Calculated properties

orthorhombic BeCd2O3 [#44], -1.6% biaxial strain in the (001) plane / PBEsol / volume per atom 12.1 Å3/atom
rhombohedral BAl3Sb4 [#160], at 1 GPa / HSE06 (remark: doubtful) / theoretical Eg 0.23 eV
ScCo3B2 [P6/mmm] / LDA / density of electronic states g(E) within roughly 0.4 eV on either side of the Fermi level 0.610 states/eV per atom
CaRu2SiGe [I4mm] / PBEsol / volume per atom 17.1 Å3/atom
tetragonal ZrV2Al2 [#127] / r²SCAN+SOC / density of electronic states g(E) within roughly 0.2 eV on either side of the Fermi level 0.844 states/eV per atom
orthorhombic TaW3 [#63] / HISS / theoretical Eg 0.00 eV
trigonal Cs2NaIrCl6 [#164] / mBJ / directionally averaged hole effective mass (harmonic mean) 5.210 m0
Pd5Al [C2/m] / HISS / volume per atom 14.6 Å3/atom
monoclinic In2BiSbSe4 [#10], -1.6% biaxial strain in the (001) plane / r2SCAN / cell parameter a 7.227 angstrom / unit cell dimension b 4.171 angstrom / lattice parameter c 7.681 angstrom / D_calc 6.617 g/cm3 / average nearest-neighbour interatomic distance 2.973 angstrom / minimum first-shell distance around Bi 2.963 angstrom
trigonal Na3In3SeS5 [#157], at 1 GPa / DD-r²SCANH / theoretical minimum direct band gap 3.587 eV
FeNbVO6 [P1] / BEEF-vdW / formation enthalpy -2.20 eV per atom
tetragonal MgGeP2 [#122], +1% biaxial strain in the (100) plane / HSE06 / lowest zone-center optical phonon frequency (negative if imaginary) 115.4 cm^-1
orthorhombic Zr2Pd [#69] / LDA / density of electronic states g(E) within roughly 0.4 eV on either side of the Fermi level 0.742 states/eV per atom
TaNbRh2In [Cmcm] / r2SCAN / density of electronic states g(E) within roughly 0.4 eV on either side of the Fermi level 0.718 states/eV per atom / maximum zone-centre vibrational frequency of the computational cell 254.1 cm^-1 / mixing energy relative to Ta2Rh2In and Nb2Rh2In in the I4/mmm structure 2.266 meV per atom
tetragonal ZnCo2In [#123] / HSE06 / lowest zone-center optical phonon frequency (negative if imaginary) 111.3 cm^-1
HfAg [P21/m] / r2SCAN / density of electronic states g(E) within roughly 0.2 eV on either side of the Fermi level 1.000 states/eV per atom / ⟨vF⟩ 2.576 10⁵ m/s / direction-averaged ωp 3.604 eV / ⟨ρλ⟩ (orientational average) 13.51 10⁻¹⁶ Ω m²